DFT results

tetragonal Ga2 Os1 (I4/mmm) | Boltzmann transport at a constant relaxation time (r²SCAN's bands fitted to HSE06's, with spin-orbit coupling) | complexity factor with 10²⁰ holes per cm³ at 600 K: 3.7